crystal; symmetry; case; functional; remark; result
tetragonal (P42/nmc) phase of Hf0.5Zr0.5O2 doped with La on 6.25% of cation sites, with 1.56% of the O sites vacant for charge compensation; -; zero external stress, random alloy modelled by one Hf15Zr15La2O63 SQS; r²SCAN+rVV10; "not checked against measurements; the tetragonal cell is distorted, and is tetragonal only on average"; "shortest pseudocubic lattice parameter 5.109 angstrom; intermediate axis length of the pseudocubic unit cell 5.117 angstrom; pseudocubic long-axis length 5.203 angstrom"
germanium; Fd-3m; ordered alloy formed by replacing 1 out of every 16 Ge atoms with Mg, charge-neutral Ge15Mg cell with F-43m symmetry, sheared on the (111) plane in the [11-2] direction, remaining stresses relaxed to zero; DFT (PBEsol); "not checked against measurements; earlier instabilities weren't tested"; "theoretical shear strength at the first true-stress peak 3.28 GPa; engineering shear strain at peak shear stress 21 %; Δτ_ideal/τ_ideal(pure host) -30.8 %"
Ca-substituted polar orthorhombic HfO2 with Ca on 6.25% of cation sites and 3.12% of the O sites vacant to compensate it; -; (111) thin film under +2% biaxial strain, one quasirandom Hf30Ca2O62 supercell; DFT (PBEsol); not checked against measurements; "average low-frequency dielectric constant at constant strain 25.3; static dielectric constant perpendicular to the film plane at constant strain 24.9; tr(ε_∞)/3 4.99; long-axis (a) static dielectric constant, strain-clamped 21.9; clamped static relative permittivity along b 26.4; ε_33^S (static, polar axis c) 27.6"
amorphous In-Ga-Zn oxide (In:Ga:Zn = 1:4:1); -; "Ga atom (bonded to 4 O; 3.13 Å from the defect) at an O vacancy holding one H (charge +1; as H on metal; the missing O was bonded to 1 In and 2 Ga; nearest metals Zn at 2.0 Å, In at 2.3 Å, Ga at 2.7 Å, Ga at 3.1 Å and Ga at 3.4 Å)"; DFT (r2SCAN); "not checked against measurements; a learned potential made the glass; includes a lasting rearrangement of the glass; without the cell's charged background, about 0.2 eV higher per unit of positive charge; with the core hole its sign may differ"; "Ga 1s binding energy shift without final-state effects, relative to the Ga average in the defect-free film -0.06 eV; defect-induced initial-state shift in the Ga 1s binding energy of the same atom -0.06 eV"
surface reaction Ti(N(CH3)2)3(ads) → Ti(N(CH3)2)2(ads) + N(CH3)2(ads) on Al3Ti(110) with Al termination; -; -; optB88-vdW//rev-vdW-DF2; this method puts whole depositions too far uphill; energy change of the surface reaction, each species adsorbed on its own -0.10 eV
gas-phase dissociation TaCl4(dmp)⁺ → TaCl3(dmp)⁺ + Cl; -; dmp: 3-dimethylaminopropyl; ωB97M-V//ωB97X-D3(BJ); "not checked against measurements; the ion is at best metastable"; D(0 K) 1.63 eV
the gas-phase silylation SiH2Cl2 + Si2Cl6 → SiH2ClSiCl3 + SiCl4; -; -; CCSD(T)//ωB97X-D3(BJ); not checked against measurements; Δ‡H at 298 K (singlet PES, referenced to separated reactants) 278.8 kJ/mol
dissociation of adsorbed CH2CHCHC into adsorbed CHCHCHC and H on the Co/Si-terminated CoSi(100) surface; -; -; rev-vdW-DF2; this method missed its lab check; E_a from the adsorbed reactant 0.40 eV
one Ta atom on a substrate-free InSe single layer with an isolated Se vacancy in the uppermost Se plane; -; -; HSE06+rVV10 on r²SCAN+rVV10 geometries; "not checked against measurements; may not be converged; a lower state that displaces an atom of the sheet isn't counted"; cross-layer diffusion barrier from the global-minimum site 1.03 eV
gas-phase dissociation ZrCl4(SMe2)⁺ (in loosely held pieces) → ZrCl3(SMe2)⁺ + Cl; -; -; ωB97M-V//ωB97X-D3(BJ); not checked against measurements; D(0 K) 1.90 eV
cubic tungsten; Im-3m; freestanding [100]-oriented nanowire, 0.44 nm in diameter,, periodic cell containing 3 atoms; RPBE on rescaled r²SCAN geometries; this method missed its lab check on elements' work functions; work function 3.87 eV
one added water molecule (whole or as two hydroxyls) in amorphous Ga-Zn oxide (Ga:Zn = 2:1); -; charge 0, as two hydroxyls, with O bonded to Ga at 1.87 Å, Zn at 2.12 Å, and O bonded to Ga at 1.92 Å, Zn at 2.05 Å, Zn at 2.16 Å; DFT (r2SCAN); a learned potential made the glass; "highest local vibrational mode frequency of the defect (harmonic, frozen host) 3503 cm^-1; Bader charge averaged over those O atoms -1.29 e"
the gas-phase dissociation InMe(O2CH) → InMe + O2CH; -; -; PBE0-D3(BJ)//ωB97X-D3(BJ); not checked against measurements; BDE(0 K) 2.90 eV
interstitial O in amorphous In2O3; -; at a site where it rests at charge 0 as a peroxide ion, with O bonded to In at 2.20 Å, In at 2.49 Å, In at 2.58 Å, In at 2.65 Å, and O bonded to In at 2.21 Å, In at 2.27 Å, In at 2.31 Å; HISS; "a learned potential made the glass; not checked against measurements, and a related check on crystals missed; one site in one model"; "(0/2-) charge transition level below the CBM 0.46 eV; (0/2-) charge transition level above the VBM 2.40 eV"
Si(111) with every top Si atom bearing a single F; -; etch step (*Si)3SiF + H(g) → (*Si)2SiHF + *Si• (H• breaking the Si-Si back bond), 1.15 nm² slab cell; HSE06-D3(BJ)//r²SCAN+rVV10 with a ωB97M-V cluster correction; "not checked against measurements; its electronic state is in doubt"; reaction energy referenced to the separated reactants -0.89 eV
gaseous BMe(NH2)2⁺; -; doublet, cation of: diamino(methyl)borane; ωB97X-D3(BJ); -; "B–C separation 1.555 angstrom; center–ligand internuclear distance R(B–N) 1.439 angstrom; θ_C-B-N 124 degrees; ∠N–B–N 111 degrees"